| crystal | symmetry | method | net magnetization [μB/atom] |
|---|---|---|---|
| LaYSe3 | Cmcm, No. 63 | r²SCAN | 0.00 |
| NiSiO3 | C2/c, No. 15 | r²SCAN | 0.00 |